DFT results

SnGe2Si7 in Imm2, neutral Si-on-Ge antisite (next to 2 Si and 2 Sn), 50-atom cell, from the pure elements; DFT-r2SCAN; formation energy: 0.06 eV
hexagonal GaRhMg2 in P63/mmc, Ga_{Rh}^{×} center, pure-element reservoirs, 32-atom supercell; DFT-r2SCAN; formation energy: 0.66 eV
hexagonal Au4Mg6Sr in P-6m2, V_{Au}^{×} center (9-fold site), pure-element reservoirs, 33-atom supercell; vdW-DF3-opt2 (remark: doubtful: it includes the strain energy of another functional's geometry); formation energy: 2.16 eV
tetragonal Al8NP7 in P-4m2, V_{Al}^{×} center (next to 4 P), pure-element reservoirs, 64-atom supercell; MACE-MPA-0+D3(BJ) (machine-learned potential); formation energy: 3.78 eV
tetragonal K3H2F in I4/mmm, V_{K}^{×} center (next to 4 F and 2 H), pure-element reservoirs, 30-atom supercell; mBEEF (remark: doubtful: it includes the strain energy of another functional's geometry); formation energy: 3.50 eV
tetragonal SnSc2Mg in P4/mmm, B_{i}^{×} center, pure-element reservoirs, 32-atom supercell; DFT-PBEsol; formation energy: 0.95 eV
triclinic Zr2Hf2C3 in P-1, Zr_{Hf}^{×} center, pure-element reservoirs, 28-atom supercell; DFT-HSE06 (remark: doubtful: it includes the strain energy of another functional's geometry); formation energy: 0.03 eV
NbRu3Al2 in P4/mmm, neutral Al vacancy, 24-atom cell, from the pure elements; r2SCAN+SOC; formation energy: 4.51 eV